Calculated properties

DFT (r2SCAN) predicts that V7Pt (I4/mmm, no. 139) has a unit cell dimension a of 4.219 Å and a cell parameter along the c axis of 11.98 Å. hybrid DFT (HSE06) predicts that zirconium incorporated on the lanthanum sublattice (Zr_La) in LaScGeO5 (C2/c, no. 15) (1/4 substitution) has a unit cell dimension a of 6.874 Å, a lattice parameter b of 9.161 Å, a cell parameter along the c axis of 7.318 Å, a ⟨d⟩ from the doped site to its 7 NNs of 2.394 Å and a relative change in volume per atom of -1.685 %. DFT (r2SCAN) predicts that germanium incorporated on the gold sublattice (Ge_Au) in NbAu2 (P6/mmm, no. 191) (1/18 substitution) has a unit cell dimension a of 4.642 Å, a cell parameter along the c axis of 2.766 Å, a ⟨d⟩ from the doped site to its 11 NNs of 2.864 Å and a relative change in volume per atom of -0.031 %. DFT (r2SCAN) predicts that Pd substituting for Ni (next to 8 Al, 4 Ir, 1 Ni and 1 Pt) in IrPtNi2Al4 (Cm) (1 in 8) has a unit cell dimension a of 5.788 Å, a lattice parameter b of 5.783 Å, a cell parameter along the c axis of 6.907 Å, a ⟨d⟩ from the doped site to its 14 NNs of 2.784 Å and a relative change in volume per atom of 1.060 %. DFT (r2SCAN) gives lead incorporated on the aluminum sublattice (Pb_Al) in SrScPd2Al (I-4m2, no. 119) (1/5 substitution) a unit cell dimension a of 4.314 Å, a cell parameter along the c axis of 11.89 Å, a ⟨d⟩ from the doped site to its 4 NNs of 2.868 Å and a relative change in volume per atom of 1.720 %. r²SCAN+rVV10 predicts that Mo2Re2S5Te3 (Pm) has a unit cell dimension a of 5.707 Å, a lattice parameter b of 3.250 Å and a cell parameter along the c axis of 13.33 Å. DFT (r2SCAN) predicts that Sc2Al3Ge2 (C2/m) has a unit cell dimension a of 9.745 Å, a lattice parameter b of 3.939 Å, a cell parameter along the c axis of 6.490 Å, a crystallographic density D_x of 4.258 g/cc, an average distance from each atom to its closest neighbor of 2.616 Å and an interaxial angle β in the conventional cell of 98.22 degrees. hybrid DFT (HSE06) gives rhodium incorporated on the tungsten sublattice (Rh_W) (6-fold site) in La2W2O9 (P-1, no. 2) (1/4 substitution) a unit cell dimension a of 6.994 Å, a lattice parameter b of 7.385 Å, a cell parameter along the c axis of 7.295 Å, a ⟨d⟩ from the doped site to its 6 NNs of 1.924 Å and a relative change in volume per atom of -0.221 %.